Relaxed structures from a DFT study of interstitial H in amorphous In-Al oxide (In:Al = 2:1)

They can include metastable forms and reference structures, such as a clean host or a free molecule. Learned potentials proposed many of the starting structures, and made any amorphous part.

A periodic cell (Al20HIn40O90, charge +1), relaxed in r2SCAN:
151
Lattice="12.4319 0 0 0 12.4319 0 0 0 12.4319" pbc="T T T"
O 6.747 0.144 0.01
O 7.534 7.156 0.127
Al 5.973 1.818 0.231
O 6.982 3.264 0.235
In 10.214 10.049 0.178
In 9.59 6.67 0.406
In 6.505 5.316 0.462
O 4.047 7.476 0.639
In 10.862 0.779 0.655
In 9.11 3.43 0.731
In 4.62 9.473 0.679
O 1.415 10.458 0.738
O 11.382 2.799 0.989
Al 2.591 11.757 0.96
O 4.581 1.881 1.323
Al 7.312 8.781 1.276
O 9.054 8.716 1.401
O 9.332 11.839 1.411
Al 7.581 12.008 1.478
In 2.582 2.69 1.604
O 8.373 5.183 1.729
O 4.078 11.146 1.657
O 2.208 0.637 1.998
O 5.112 5.268 1.964
In 0.439 6.454 1.96
O 10.824 6.657 2.108
Al 0.59 9.916 2.179
O 11.269 9.921 2.155
O 7.07 10.449 2.159
Al 4.277 6.826 2.279
O 6.238 7.843 2.337
O 6.926 0.881 2.488
O 11.553 0.591 2.693
O 1.016 8.321 2.696
In 4.873 0.306 2.76
O 2.583 6.227 2.784
O 9.438 3.007 2.899
O 0.345 4.771 3.122
Al 0.85 0.511 3.213
In 11.537 3.075 3.178
In 10.175 8.243 3.204
O 1.041 2.317 3.252
O 1.138 11.139 3.265
O 3.154 3.748 3.368
O 3.954 8.194 3.449
In 10.28 11.469 3.38
Al 8.616 4.821 3.476
In 5.178 4.052 3.762
Al 2.253 7.778 3.885
O 7.221 3.781 4.05
Al 1.867 4.997 4.032
O 8.302 6.707 4.046
Al 6.638 7.374 3.979
In 8.036 1.83 4.054
O 9.203 9.736 4.321
O 5.289 11.294 4.349
O 4.563 1.528 4.382
In 7.296 10.642 4.373
O 8.64 12.319 4.445
O 5.624 6.082 4.575
O 9.882 4.787 4.78
In 2.564 2.207 4.918
O 1.138 0.578 5.05
O 1.503 6.556 4.979
O 6.448 8.742 5.128
O 2.27 9.058 5.13
In 4.325 9.554 5.13
O 11.437 11.161 5.138
O 11.028 7.914 5.169
In 1.48 10.912 5.303
O 11.297 2.334 5.462
O 1.868 4.054 5.595
H 12.108 2.773 5.778
O 4.823 3.806 5.917
In 9.423 6.604 5.888
In 4.965 0.181 6.078
O 8.437 1.933 6.23
In 10.286 9.779 6.237
O 3.352 11.359 6.341
In 11.73 0.348 6.427
In 6.089 5.337 6.448
In 9.65 3.566 6.46
In 0.225 7.249 6.492
O 6.877 11.153 6.623
O 3.321 1.603 6.791
O 8.202 5.074 7.013
Al 2.367 4.89 7.059
O 8.839 8.406 7.132
O 3.585 6.187 7.163
O 4.551 8.995 7.217
O 0.67 11.238 7.2
In 8.158 0.19 7.302
In 6.736 8.803 7.329
Al 4.494 2.864 7.383
O 10.859 6.241 7.402
O 5.754 1.482 7.575
O 10.076 11.723 7.613
O 0.901 5.533 7.717
Al 3.283 7.822 7.703
O 1.627 8.389 7.697
O 11.572 8.962 7.744
In 2.214 0.195 7.944
O 0.369 1.405 7.901
O 6.31 6.71 8.016
O 10.941 3.678 8.092
O 3.163 3.824 8.253
Al 0.747 9.834 8.3
O 5.741 3.966 8.471
Al 11.858 5.173 8.564
In 10.248 7.745 8.844
Al 11.84 2.407 8.926
In 7.715 5.215 9.123
O 2.391 10.695 9.065
In 4.594 5.643 9.193
In 6.396 2.165 9.437
O 3.869 7.707 9.402
O 6.506 9.444 9.385
In 4.343 9.903 9.387
O 7.945 0.593 9.508
O 2.903 1.389 9.583
O 10.667 1.345 9.689
O 8.219 3.242 9.707
O 11.652 6.391 9.835
O 8.668 6.949 9.842
O 12.342 10.426 9.754
In 10.663 11.595 9.811
O 0.241 3.658 9.906
O 5.119 11.783 9.983
In 2.402 3.374 10.235
Al 9.087 1.825 10.289
Al 3.965 0.518 10.671
O 3.183 5.292 10.68
O 6.205 5.807 10.685
In 6.953 7.846 10.677
In 7.061 11.26 10.73
O 9.061 10.571 10.786
O 1.166 8.289 10.978
O 5.122 1.857 11.062
In 1.55 10.414 11.075
Al 12.228 7.271 11.225
In 2.929 7.297 11.303
O 3.567 9.502 11.338
O 2.805 12.211 11.738
O 10.811 8.148 11.77
O 11.426 11.67 11.878
O 9.265 1.689 12.004
In 12.19 4.106 11.996
O 10.17 4.828 11.961
O 1.713 3.203 12.248
O 6.532 9.493 12.179
O 0.48 6.068 12.358

A periodic cell (Al20HIn40O90, charge +1), relaxed in HSE06:
151
Lattice="12.4319 0 0 0 12.4319 0 0 0 12.4319" pbc="T T T"
O 6.772 0.127 0.004
O 7.554 7.151 0.141
In 10.212 10.052 0.179
Al 5.991 1.798 0.263
O 6.972 3.27 0.271
In 9.604 6.676 0.447
In 6.521 5.322 0.475
In 10.855 0.778 0.649
O 4.021 7.512 0.644
In 4.617 9.496 0.637
In 9.11 3.44 0.741
O 1.401 10.454 0.722
Al 2.575 11.755 0.936
O 11.394 2.782 0.977
O 4.56 1.829 1.309
Al 7.314 8.801 1.297
O 9.055 8.736 1.408
O 9.343 11.842 1.407
Al 7.598 12.017 1.484
In 2.591 2.669 1.597
O 4.059 11.142 1.637
O 8.378 5.185 1.743
O 2.141 0.636 1.936
O 5.124 5.308 1.967
In 0.43 6.462 1.979
O 10.827 6.697 2.142
Al 0.595 9.92 2.179
O 11.273 9.93 2.167
O 7.077 10.469 2.163
Al 4.257 6.842 2.267
O 6.909 0.922 2.436
O 6.253 7.865 2.361
O 11.552 0.604 2.688
O 1.034 8.325 2.689
In 4.885 0.274 2.755
O 2.573 6.223 2.778
O 9.457 3.026 2.901
O 0.34 4.762 3.111
Al 0.847 0.509 3.204
In 11.558 3.049 3.151
In 10.168 8.277 3.219
O 1.063 2.315 3.258
O 1.139 11.141 3.27
O 3.174 3.743 3.351
In 10.285 11.482 3.379
Al 8.615 4.829 3.486
O 3.972 8.143 3.495
In 5.173 4.116 3.767
Al 2.255 7.774 3.892
In 8.038 1.846 4.02
O 7.212 3.781 4.035
Al 1.864 4.989 4.018
Al 6.637 7.379 4
O 8.303 6.715 4.061
O 9.195 9.755 4.34
O 5.275 11.25 4.317
O 8.62 12.339 4.341
O 4.526 1.456 4.383
In 7.292 10.662 4.386
O 5.669 6.071 4.632
O 9.86 4.795 4.802
In 2.576 2.201 4.913
O 1.143 0.576 5.039
O 1.48 6.555 4.963
O 2.29 9.069 5.12
In 4.342 9.537 5.136
O 11.399 11.186 5.15
O 11.02 7.927 5.184
O 6.461 8.747 5.162
In 1.537 10.933 5.298
O 11.317 2.337 5.467
O 1.891 4.056 5.578
H 12.125 2.78 5.768
O 4.835 3.776 5.912
In 9.428 6.605 5.886
In 4.989 0.172 6.077
O 8.461 1.937 6.197
In 10.284 9.784 6.242
In 11.753 0.347 6.425
O 3.378 11.361 6.354
In 9.673 3.557 6.457
In 6.163 5.233 6.452
In 0.219 7.24 6.483
O 6.843 11.324 6.547
O 3.297 1.598 6.79
O 8.231 5.052 7.048
Al 2.356 4.884 7.056
O 8.825 8.394 7.122
O 3.549 6.187 7.178
O 4.548 8.973 7.217
O 0.69 11.236 7.175
In 8.176 0.232 7.315
In 6.711 8.661 7.348
Al 4.465 2.851 7.386
O 10.864 6.247 7.396
O 5.714 1.498 7.606
O 10.07 11.742 7.621
O 0.882 5.518 7.698
Al 3.255 7.821 7.699
O 1.598 8.389 7.68
O 11.543 8.982 7.764
O 0.358 1.379 7.929
In 2.225 0.194 7.957
O 6.294 6.644 7.994
O 10.947 3.676 8.096
O 3.147 3.818 8.252
Al 0.737 9.845 8.287
O 5.731 3.977 8.48
Al 11.852 5.175 8.562
In 10.243 7.731 8.828
Al 11.835 2.403 8.937
O 2.403 10.686 9.05
In 7.702 5.211 9.147
In 4.586 5.652 9.171
In 6.38 2.177 9.441
O 3.852 7.707 9.39
O 6.502 9.401 9.367
In 4.351 9.893 9.368
O 7.939 0.613 9.501
O 2.929 1.394 9.594
O 10.653 1.352 9.701
O 8.196 3.249 9.734
O 12.362 10.466 9.745
O 11.643 6.394 9.833
O 8.651 6.96 9.806
In 10.663 11.601 9.811
O 0.238 3.645 9.923
O 5.133 11.752 9.996
In 2.4 3.376 10.239
Al 9.074 1.833 10.3
Al 3.987 0.506 10.674
O 3.187 5.297 10.661
O 6.202 5.83 10.691
In 6.975 7.847 10.704
In 7.072 11.266 10.729
O 9.057 10.584 10.778
O 1.164 8.268 10.99
O 5.155 1.829 11.077
In 1.566 10.389 11.059
Al 12.216 7.263 11.236
In 2.935 7.293 11.291
O 3.569 9.487 11.31
O 2.812 12.18 11.711
O 10.807 8.145 11.791
O 11.393 11.672 11.876
O 9.264 1.712 12.013
In 12.197 4.104 12.007
O 10.181 4.839 12.005
O 6.534 9.483 12.184
O 1.731 3.23 12.254
O 0.448 6.066 12.382

A periodic cell (Al20HIn40O90, charge -1), relaxed in r2SCAN:
151
Lattice="12.4319 0 0 0 12.4319 0 0 0 12.4319" pbc="T T T"
O 6.723 0.193 0.089
O 7.539 7.173 0.125
Al 5.955 1.856 0.205
O 6.992 3.271 0.248
In 10.227 10.067 0.256
In 9.591 6.667 0.424
In 6.518 5.324 0.466
In 10.894 0.771 0.647
O 4.04 7.487 0.649
In 9.127 3.412 0.749
In 4.602 9.485 0.678
O 1.447 10.44 0.728
O 11.381 2.793 1.048
Al 2.595 11.761 0.958
O 4.606 1.918 1.342
Al 7.301 8.786 1.282
O 9.04 8.715 1.44
O 9.348 11.891 1.502
Al 7.597 12.033 1.523
In 2.583 2.717 1.623
O 8.363 5.189 1.728
O 4.092 11.171 1.653
O 2.207 0.665 1.954
O 5.116 5.279 1.967
In 0.412 6.438 1.992
O 10.801 6.633 2.141
Al 0.606 9.921 2.172
O 11.286 9.933 2.187
O 7.08 10.457 2.165
Al 4.293 6.847 2.291
O 6.232 7.829 2.346
O 6.974 0.837 2.633
O 11.595 0.553 2.666
O 1.016 8.319 2.684
In 4.902 0.325 2.762
O 2.598 6.246 2.803
O 9.402 3.016 2.889
Al 0.874 0.517 3.182
O 1.043 2.328 3.243
O 0.347 4.769 3.172
In 10.179 8.251 3.215
O 1.211 11.145 3.228
In 11.505 3.057 3.367
O 3.155 3.774 3.367
O 3.949 8.231 3.447
In 10.299 11.51 3.436
Al 8.62 4.822 3.474
In 5.176 4.054 3.771
Al 2.252 7.799 3.883
Al 6.633 7.364 3.996
In 8.101 1.845 4.149
O 7.222 3.804 4.089
Al 1.88 5.03 4.053
O 8.286 6.681 4.064
O 9.221 9.771 4.314
O 5.312 11.314 4.342
O 4.505 1.534 4.37
In 7.307 10.651 4.393
O 5.609 6.082 4.604
O 8.68 12.324 4.632
O 9.917 4.776 4.756
In 2.511 2.239 4.918
O 1.144 0.584 5.011
O 1.507 6.588 4.988
O 11.031 7.882 5.124
O 6.435 8.753 5.108
O 2.247 9.069 5.133
O 11.515 11.145 5.128
In 4.313 9.587 5.15
O 10.958 2.134 5.301
In 1.446 10.922 5.29
O 1.94 4.112 5.606
O 4.857 3.775 5.924
In 9.46 6.578 5.894
In 4.936 0.202 6.058
In 10.329 9.78 6.225
In 11.743 0.469 6.332
O 8.214 2.019 6.347
O 3.365 11.335 6.278
In 9.729 3.469 6.413
In 6.205 5.244 6.425
In 0.267 7.31 6.508
O 6.875 11.114 6.637
O 3.264 1.616 6.774
O 8.277 5.013 7.006
O 8.84 8.386 7.024
Al 2.357 4.912 7.097
In 8.233 0.138 7.195
O 3.594 6.179 7.21
O 4.599 8.997 7.231
O 0.711 11.32 7.198
In 6.776 8.793 7.315
Al 4.458 2.855 7.388
O 10.858 6.331 7.445
O 11.762 8.975 7.544
O 5.62 1.438 7.625
O 10.117 11.706 7.567
O 0.884 5.551 7.74
Al 3.364 7.814 7.746
O 1.743 8.41 7.763
O 0.366 1.466 7.882
In 2.179 0.249 7.96
O 6.351 6.665 7.983
O 10.921 3.715 8.128
Al 0.817 9.871 8.241
O 3.157 3.824 8.268
O 5.764 3.94 8.46
Al 11.811 5.239 8.562
Al 11.818 2.414 8.934
In 10.261 7.882 8.878
In 7.781 5.171 9.117
O 2.457 10.753 9.056
In 4.646 5.617 9.186
In 6.43 2.128 9.39
O 3.978 7.702 9.437
O 6.545 9.444 9.393
H 9.874 9.529 9.379
In 4.383 9.918 9.383
O 7.942 0.56 9.485
O 2.889 1.413 9.602
O 10.674 1.288 9.669
O 8.235 3.2 9.735
O 12.409 10.434 9.706
O 8.683 6.883 9.841
In 10.626 11.462 9.8
O 11.647 6.435 9.861
O 0.228 3.623 9.961
O 5.128 11.791 10.021
In 2.38 3.393 10.245
Al 9.099 1.76 10.283
In 6.981 7.815 10.65
Al 3.962 0.535 10.667
O 3.198 5.299 10.663
O 6.218 5.779 10.699
In 7.033 11.293 10.79
O 5.133 1.869 11.038
O 1.183 8.278 11.024
In 1.559 10.415 11.059
O 9.006 10.816 11.081
In 2.958 7.3 11.292
Al 12.235 7.27 11.268
O 3.571 9.512 11.325
O 2.816 12.218 11.738
O 10.86 8.151 11.899
O 11.483 11.637 11.891
O 9.289 1.679 12.004
In 12.181 4.082 12.041
O 10.169 4.823 11.981
O 6.505 9.486 12.192
O 1.732 3.224 12.268
O 0.476 6.045 12.39

A periodic cell (Al20HIn40O90, charge -1), relaxed in HSE06:
151
Lattice="12.4319 0 0 0 12.4319 0 0 0 12.4319" pbc="T T T"
O 6.732 0.167 0.096
O 7.555 7.163 0.137
Al 5.969 1.836 0.209
In 10.217 10.064 0.246
O 6.983 3.268 0.281
In 6.533 5.319 0.481
In 9.601 6.665 0.455
In 10.87 0.77 0.648
In 4.599 9.519 0.647
O 4.024 7.531 0.655
O 1.442 10.441 0.705
In 9.127 3.414 0.763
Al 2.58 11.769 0.941
O 11.373 2.783 1.042
O 4.589 1.867 1.314
Al 7.299 8.789 1.306
O 9.039 8.728 1.449
O 9.344 11.878 1.497
Al 7.599 12.021 1.541
In 2.592 2.706 1.615
O 8.366 5.181 1.744
O 4.062 11.171 1.67
O 2.114 0.683 1.874
O 5.118 5.31 1.961
In 0.412 6.451 2.001
O 10.808 6.661 2.158
Al 0.611 9.932 2.157
O 11.291 9.941 2.178
O 7.073 10.458 2.199
Al 4.301 6.881 2.285
O 6.235 7.821 2.358
O 6.964 0.854 2.613
O 11.573 0.559 2.662
O 1.023 8.331 2.675
In 4.924 0.304 2.754
O 2.6 6.269 2.801
O 9.408 3.015 2.902
Al 0.852 0.526 3.16
O 1.035 2.337 3.239
O 0.342 4.782 3.177
In 10.204 8.279 3.215
O 1.208 11.16 3.212
O 3.152 3.79 3.342
In 11.504 3.063 3.373
In 10.305 11.509 3.434
Al 8.598 4.813 3.492
O 3.966 8.231 3.472
In 5.157 4.106 3.771
Al 2.261 7.818 3.88
Al 1.882 5.055 4.039
Al 6.62 7.357 4.011
In 8.102 1.84 4.137
O 7.196 3.776 4.067
O 8.26 6.655 4.09
O 4.39 1.504 4.318
O 9.243 9.771 4.32
In 7.333 10.635 4.433
O 5.362 11.353 4.401
O 5.608 6.072 4.63
O 8.679 12.327 4.574
O 9.888 4.762 4.775
In 2.459 2.264 4.906
O 1.129 0.589 4.991
O 1.504 6.613 4.981
O 11.025 7.873 5.124
O 6.427 8.746 5.115
O 2.263 9.1 5.113
O 11.505 11.152 5.136
In 4.327 9.601 5.166
O 10.987 2.152 5.319
In 1.454 10.942 5.274
O 1.956 4.143 5.591
O 4.865 3.757 5.918
In 9.461 6.569 5.888
In 4.833 0.28 6.011
In 10.336 9.771 6.227
In 11.751 0.47 6.33
O 8.248 1.97 6.34
O 3.37 11.329 6.257
In 9.726 3.452 6.421
In 6.207 5.222 6.434
In 0.268 7.321 6.501
O 7.065 10.975 6.668
O 3.212 1.632 6.769
O 8.267 4.984 7.017
O 8.86 8.358 7.023
Al 2.348 4.928 7.097
In 8.267 0.107 7.215
O 3.59 6.181 7.225
O 4.615 8.999 7.242
O 0.737 11.333 7.184
In 6.81 8.804 7.325
Al 4.423 2.867 7.391
O 10.854 6.337 7.44
O 11.779 8.982 7.529
O 5.581 1.428 7.593
O 10.153 11.711 7.586
O 0.87 5.563 7.723
Al 3.371 7.819 7.747
O 1.754 8.421 7.75
O 0.345 1.452 7.905
In 2.16 0.266 7.993
O 6.347 6.636 7.98
O 10.926 3.722 8.13
Al 0.828 9.884 8.224
O 3.117 3.823 8.262
O 5.717 3.919 8.465
Al 11.802 5.253 8.549
Al 11.807 2.42 8.946
In 10.257 7.868 8.868
O 2.48 10.764 9.045
In 7.773 5.17 9.116
In 4.655 5.629 9.187
In 6.418 2.112 9.353
O 3.972 7.701 9.436
O 6.546 9.409 9.416
H 9.92 9.498 9.403
In 4.398 9.912 9.369
O 7.934 0.567 9.47
O 2.914 1.424 9.614
O 10.656 1.302 9.678
O 8.204 3.199 9.727
O 0.008 10.462 9.697
O 8.677 6.872 9.822
In 10.651 11.475 9.807
O 11.647 6.436 9.858
O 0.227 3.604 9.985
O 5.151 11.771 10.019
Al 9.08 1.768 10.284
In 2.373 3.404 10.25
Al 3.989 0.521 10.662
O 3.209 5.304 10.652
O 6.223 5.784 10.706
In 7.005 7.801 10.668
In 7.046 11.285 10.797
O 5.176 1.838 11.026
O 1.19 8.255 11.042
In 1.588 10.387 11.041
O 9.013 10.801 11.046
In 2.97 7.297 11.289
Al 12.229 7.26 11.277
O 3.582 9.504 11.301
O 2.845 12.188 11.72
O 10.861 8.142 11.921
O 11.447 11.645 11.893
O 9.277 1.695 12.004
O 10.171 4.827 12.018
In 12.178 4.076 12.054
O 6.509 9.483 12.217
O 1.746 3.257 12.275
O 0.448 6.038 12.41

A periodic cell (Al20HIn40O90, charge +1), relaxed in r2SCAN:
151
Lattice="12.4319 0 0 0 12.4319 0 0 0 12.4319" pbc="T T T"
O 7.534 7.173 0.124
In 10.212 10.067 0.198
Al 6.007 1.79 0.337
O 6.991 3.266 0.263
In 9.588 6.695 0.443
In 6.5 5.322 0.455
O 4.033 7.444 0.626
In 10.888 0.801 0.659
In 9.135 3.47 0.717
In 4.605 9.434 0.691
O 1.379 10.474 0.751
O 11.4 2.811 1.035
Al 2.586 11.742 0.953
O 4.548 1.909 1.344
Al 7.306 8.792 1.274
O 9.043 8.74 1.425
O 9.329 11.881 1.431
Al 7.576 12.001 1.441
In 2.563 2.696 1.621
O 4.08 11.128 1.627
O 8.354 5.228 1.719
O 2.275 0.606 2.041
O 5.115 5.277 1.971
In 0.388 6.439 2.002
O 10.784 6.686 2.171
Al 0.57 9.924 2.2
O 11.25 9.959 2.189
O 7.066 10.47 2.16
O 6.837 0.967 2.286
Al 4.238 6.811 2.271
O 6.226 7.866 2.331
O 11.597 0.579 2.679
O 0.995 8.321 2.692
In 4.783 0.311 2.753
O 2.561 6.224 2.792
O 9.417 3.077 2.85
Al 0.887 0.501 3.218
O 0.331 4.745 3.151
In 10.164 8.314 3.236
O 1.071 2.304 3.253
In 11.528 3.024 3.309
O 1.135 11.126 3.304
O 3.154 3.761 3.376
O 3.936 8.193 3.431
In 10.264 11.541 3.407
Al 8.638 4.881 3.457
In 7.948 1.9 3.804
In 5.163 4.078 3.77
Al 2.233 7.784 3.879
Al 1.854 5.005 4.048
Al 6.611 7.388 3.972
O 7.231 3.828 4.074
O 8.278 6.734 4.06
O 8.533 0.017 4.337
O 5.256 11.306 4.317
O 4.605 1.549 4.386
O 9.187 9.835 4.357
In 7.266 10.672 4.366
O 5.614 6.091 4.59
O 9.919 4.858 4.738
In 2.59 2.238 4.941
O 1.207 0.587 5.049
O 1.46 6.574 4.969
O 6.429 8.761 5.116
O 2.27 9.056 5.131
In 4.315 9.558 5.127
O 11.006 7.985 5.189
O 11.385 11.265 5.184
O 10.971 2.172 5.292
In 1.472 10.903 5.34
O 1.941 4.09 5.607
H 9.223 1.327 5.831
O 4.901 3.775 5.932
In 9.43 6.641 5.888
In 4.97 0.182 6.077
In 11.835 0.543 6.31
In 10.256 9.873 6.301
O 8.55 1.802 6.36
In 9.82 3.595 6.387
In 6.184 5.292 6.416
O 3.353 11.357 6.351
In 0.215 7.271 6.496
O 6.793 11.156 6.598
O 3.385 1.595 6.809
O 8.265 5.003 6.999
Al 2.375 4.896 7.091
O 8.819 8.407 7.13
O 3.581 6.196 7.179
O 4.544 8.988 7.213
O 0.646 11.278 7.208
In 6.713 8.764 7.32
Al 4.547 2.86 7.409
O 10.871 6.246 7.395
In 7.975 0.106 7.539
O 5.85 1.45 7.618
O 0.911 5.55 7.738
Al 3.269 7.828 7.705
O 1.619 8.415 7.696
O 11.564 8.98 7.748
O 9.903 11.633 7.697
O 0.407 1.433 7.923
In 2.229 0.199 7.965
O 6.339 6.667 7.988
O 10.954 3.691 8.117
O 3.19 3.819 8.258
Al 0.733 9.861 8.301
O 5.757 3.943 8.497
Al 11.871 5.184 8.583
In 10.252 7.754 8.839
Al 11.846 2.41 8.941
In 7.75 5.197 9.112
O 2.378 10.7 9.072
In 4.61 5.647 9.171
O 3.872 7.713 9.402
O 6.497 9.431 9.375
In 4.327 9.901 9.397
In 6.372 2.195 9.547
O 7.909 0.598 9.623
O 2.948 1.4 9.589
O 10.658 1.338 9.675
O 8.219 3.241 9.747
O 11.646 6.407 9.845
O 8.676 6.944 9.827
O 12.327 10.427 9.763
In 10.627 11.572 9.801
O 0.246 3.659 9.931
O 5.108 11.774 9.989
In 2.412 3.375 10.241
Al 9.099 1.83 10.316
Al 3.973 0.516 10.704
O 3.198 5.292 10.665
O 6.221 5.803 10.673
In 6.967 7.839 10.67
O 9.043 10.534 10.813
In 7.039 11.215 10.763
O 1.154 8.283 10.982
O 5.12 1.842 11.149
In 1.528 10.406 11.083
In 2.914 7.286 11.291
Al 12.218 7.268 11.251
O 3.545 9.499 11.35
O 2.775 12.215 11.736
O 10.818 8.156 11.817
O 11.402 11.681 11.873
O 9.289 1.713 12.025
In 12.207 4.102 12.033
O 10.196 4.865 11.976
O 6.511 9.486 12.182
O 1.724 3.2 12.254
O 6.751 0.107 12.402
O 0.475 6.074 12.391

A periodic cell (Al20HIn40O90, charge +1), relaxed in HSE06:
151
Lattice="12.4319 0 0 0 12.4319 0 0 0 12.4319" pbc="T T T"
O 7.556 7.176 0.134
In 10.206 10.058 0.237
Al 6.013 1.77 0.343
O 6.985 3.265 0.302
In 6.517 5.329 0.461
In 9.603 6.706 0.491
O 4.004 7.468 0.623
In 4.594 9.441 0.64
In 10.878 0.799 0.663
In 9.142 3.49 0.693
O 1.353 10.483 0.745
Al 2.577 11.732 0.92
O 11.425 2.794 1.013
O 4.53 1.863 1.32
Al 7.301 8.8 1.293
Al 7.576 11.99 1.428
O 9.036 8.752 1.453
O 9.326 11.918 1.474
In 2.582 2.682 1.606
O 4.063 11.109 1.598
O 8.359 5.239 1.715
O 2.264 0.585 2.01
O 5.133 5.317 1.972
In 0.384 6.47 2.011
O 6.805 0.961 2.233
O 10.792 6.736 2.211
Al 0.561 9.939 2.211
O 11.24 9.979 2.226
O 7.077 10.48 2.174
Al 4.236 6.834 2.258
O 6.233 7.873 2.348
In 4.762 0.281 2.737
O 11.607 0.592 2.676
O 1.021 8.34 2.683
O 9.442 3.114 2.811
O 2.563 6.238 2.788
O 0.342 4.759 3.127
Al 0.9 0.507 3.193
O 1.109 2.309 3.219
In 11.567 3.035 3.26
In 10.142 8.354 3.268
O 1.098 11.13 3.338
O 3.181 3.775 3.352
In 10.257 11.59 3.439
Al 8.638 4.904 3.451
O 3.968 8.152 3.473
In 7.938 1.94 3.651
In 5.163 4.154 3.778
Al 2.248 7.793 3.881
O 7.226 3.827 4.036
Al 1.859 5.022 4.029
Al 6.618 7.401 3.991
O 8.292 6.76 4.055
O 8.517 0.125 4.338
O 5.239 11.277 4.283
O 4.583 1.5 4.371
O 9.178 9.896 4.381
In 7.261 10.722 4.386
O 5.678 6.084 4.652
O 9.873 4.859 4.758
In 2.628 2.265 4.913
O 1.266 0.602 5.01
O 1.439 6.595 4.953
O 6.453 8.774 5.143
O 2.315 9.076 5.117
In 4.358 9.54 5.133
O 11.082 2.286 5.234
O 10.986 8.016 5.207
In 1.576 10.936 5.344
O 11.245 11.404 5.274
O 1.97 4.111 5.582
H 9.025 1.179 5.759
O 4.911 3.748 5.925
In 9.436 6.628 5.881
In 4.987 0.2 6.066
In 11.932 0.665 6.216
In 10.239 9.888 6.339
In 9.836 3.548 6.37
In 6.242 5.2 6.435
O 3.4 11.364 6.38
O 8.699 1.713 6.513
In 0.211 7.278 6.491
O 6.754 11.3 6.523
O 3.352 1.6 6.79
O 8.286 4.956 7.028
Al 2.368 4.896 7.087
O 8.803 8.355 7.115
O 3.561 6.193 7.191
O 4.556 8.963 7.214
O 0.674 11.285 7.162
In 6.703 8.637 7.341
Al 4.516 2.849 7.412
O 10.882 6.244 7.378
In 7.99 0.055 7.606
O 5.783 1.474 7.654
O 0.901 5.543 7.724
Al 3.255 7.824 7.699
O 1.612 8.426 7.672
O 11.564 8.974 7.754
O 0.397 1.427 7.922
O 9.738 11.385 7.87
In 2.239 0.202 7.973
O 6.334 6.607 7.98
O 10.959 3.684 8.111
O 3.171 3.812 8.253
Al 0.733 9.883 8.277
O 5.744 3.959 8.503
Al 11.864 5.18 8.566
In 10.25 7.73 8.806
Al 11.825 2.393 8.946
In 7.749 5.184 9.13
O 2.386 10.698 9.056
In 4.61 5.654 9.163
O 3.859 7.71 9.392
O 6.495 9.388 9.365
In 4.327 9.888 9.375
In 6.36 2.203 9.537
O 7.88 0.6 9.648
O 2.961 1.399 9.592
O 10.63 1.307 9.655
O 12.349 10.466 9.747
O 8.2 3.237 9.774
O 11.638 6.402 9.837
O 8.67 6.943 9.792
In 10.597 11.521 9.841
O 0.238 3.624 9.949
O 5.111 11.737 10
In 2.404 3.373 10.234
Al 9.085 1.818 10.316
O 3.198 5.292 10.644
Al 3.986 0.501 10.696
O 6.228 5.817 10.684
In 7.001 7.836 10.689
In 7.033 11.201 10.772
O 9.013 10.522 10.893
O 1.145 8.261 10.991
O 5.141 1.816 11.145
In 1.532 10.38 11.067
In 2.907 7.276 11.275
Al 12.201 7.254 11.257
O 3.532 9.484 11.319
O 2.774 12.19 11.706
O 10.821 8.15 11.853
O 11.36 11.668 11.893
O 9.302 1.732 12.023
In 12.225 4.101 12.039
O 10.22 4.888 12.014
O 6.502 9.472 12.194
O 1.75 3.222 12.252
O 6.761 0.088 12.391
O 0.455 6.071 12.41
